Simulation summary

At the PBE0-D3(BJ)//ωB97X-D3(BJ) level, the gas-phase dissociative electron attachment e⁻ + SiH3(NMe2) → SiH2(NMe2)⁻ + H (remark: not checked against measurements) shows a minimum energy thermochemically required for the reaction at 0 K of 2.56 eV.
At the HSE06 on r2SCAN+rVV10 geometries level, an unsupported (001) nanosheet comprising 6 cationic layers of orthorhombic Pca21-ZrO₂ (polar axis c, with 3 H2O taken up on each face and 1 × (H⁺ taken off on the positive face and H⁺ added on the negative face) per 27 Å² cell) (remark: not checked against measurements; rough, as the bare film leaves this phase) shows a total adsorption energy E_ads of H₂O per cell, referenced to the clean film (negative = exothermic) of -6.089 eV.